DFT results

When the (C_Si + Ti_Si) complex in beta-trisilicon tetranitride (charge -1, spin 1/2, about Cs symmetry, nucleus: N with 2 Si at 1.67 to 1.68 Å and 1 Ti at 1.93 Å, 1.93 Å from the atom with the most spin, mean of 2 alike) is calculated with HSE, the ¹⁴N isotropic hyperfine coupling constant is -3.78 MHz, the nitrogen-14 anisotropic hyperfine parameter (A∥ − a)/2 is -0.53 MHz, the e²Qq/h (¹⁴N) is 1.37 MHz, the asymmetry parameter η is 0.15, the Voronoi spin population of the atom is 0.006 electrons and the spin-up minus spin-down s occupation in the atom's PAW sphere is -0.001 electrons.
When the (Al_B + V_N) complex in h-boron nitride (P63/mmc) (at the measured lattice, charge 0, spin 1/2, about C2 symmetry, nucleus: N with 3 B at 1.44 to 1.45 Å, 3.78 Å from the atom with the most spin, mean of 2 alike) is calculated with DD-PBE0 on HSE06 geometries, the ¹⁴N isotropic hyperfine coupling constant is 1.01 MHz, the nitrogen-14 anisotropic hyperfine parameter (A∥ − a)/2 is 0.18 MHz, the e²Qq/h (¹⁴N) is 0.15 MHz and the Voronoi spin population of the atom is 0.002 electrons.
We ran HSE on the (Si_Al + Y_Al) complex in aluminium nitride (AlN) (charge 0, spin 1/2, about C1 symmetry, nucleus: N with 1 Si at 1.82 Å and 3 Al at 1.90 to 1.93 Å, 1.82 Å from the atom with the most spin) and found that its ¹⁴N isotropic hyperfine coupling constant is 33.7 MHz, its nitrogen-14 anisotropic hyperfine parameter (A∥ − a)/2 is 1.67 MHz, its e²Qq/h (¹⁴N) is 1.03 MHz, its asymmetry parameter η is 0.36, its Voronoi spin population of the atom is 0.062 electrons and its spin-up minus spin-down s occupation in the atom's PAW sphere is 0.010 electrons.
We ran HSE on the point defect K_Ga in gallium mononitride (GaN) (charge 0, spin 1, about Cs symmetry, nucleus: N with 3 Ga at 1.94 to 1.96 Å and 1 K at 2.35 Å, with the most spin, mean of 2 alike) and found that its ¹⁴N isotropic hyperfine coupling constant is 15.6 MHz, its nitrogen-14 anisotropic hyperfine parameter (A∥ − a)/2 is 19.7 MHz, its e²Qq/h (¹⁴N) is 4.06 MHz, its asymmetry parameter η is 0.04, its Voronoi spin population of the atom is 0.834 electrons and its spin-up minus spin-down s occupation in the atom's PAW sphere is 0.022 electrons.